Computed values

- CaPr2Ni2 in R-3m: r²SCAN (remark: 4f moments left out; the magnetic order is undecided) net spin moment 0.00 μ_B/atom
- trigonal Al2SeS2 in P3m1, no. 156: r²SCAN+rVV10 shear modulus 25 GPa, Young's modulus (Y) 64 GPa
- (111) orthorhombic Sc2GaAl surface in Amm2, no. 38: r²SCAN surface energy per unit area 1.25 J/m2
- trigonal YIn5N6 in P31m, no. 157: r²SCAN volume per atom 16.0 Å³ per atom
- triclinic ZrMo8O26 in P-1, no. 2, scheme: MBD-FI, parts: layers: HSE06+TS exfoliation energy from HSE06 with the Tkatchenko–Scheffler correction 40.1 meV/Å²
- tetragonal GeTeS in I41/acd, no. 142, temperature: 300: Boltzmann equation in PET-MAD, on a structure that the potential relaxed and DFT didn't ratio of coherences' conductivity κC to total lattice thermal conductivity at room temperature (Boltzmann equation, machine-learned force field) 25.61 %, fraction of the scattering of heat-carrying phonons arising from four-phonon (4ph) processes at room temperature in a Boltzmann transport calculation with a machine learning interatomic potential (MLIP) 15.5 %, κ-weighted median phonon MFP (MLIP, BTE, 300 K) 6.6 nm, BTE-calculated a-axis lattice thermal conductivity κL at room temperature using a machine learning potential (MLP) 0.43 W/(m K), κph,b (300 K, MLIP + BTE) 0.43 W/(m K), c-axis lattice thermal conductivity at room temperature from the Boltzmann transport equation with a machine-learned potential 0.49 W/(m K)
- (10-14) rhombohedral LaGdAl2O6 surface in R32, no. 155: r²SCAN surface energy per unit area 1.52 J/m2
- tetragonal NaBiSe2 in I41/amd, no. 141: HSE06 electron complexity factor (HSE06) 20.5, HSE06 electron effective mass along the lightest direction 0.07 mₑ, maximum eigenvalue of the electron effective mass tensor at the HSE06 level 0.99 mₑ, minimum vertical separation between the two lowest conduction bands near the CBM (HSE06) 0.30 eV, assured electron complexity factor (HSE06) 20.5, assured DOS mass md* for electrons from HSE06 0.74 mₑ
- cubic Sc3Cu3Sb4 in I-43d, no. 220, temperature: 300, bands: hse06, carriers: holes, doping: 19: strained cells' levels (r²SCAN, without spin-orbit coupling) hole deformation potential 1.2 eV
- (111) cubic Cu3Zn surface in Pm-3m, no. 221: r²SCAN workfunction 4.86 eV
- cubic Co2VSb in Fm-3m, no. 225: r²SCAN formation enthalpy -0.04 eV/atom
- rhombohedral Li17Mg5Pd7Ge7Te4 in R3m, no. 160: r²SCAN+rVV10 shear modulus 30 GPa, Young's modulus (Y) 76 GPa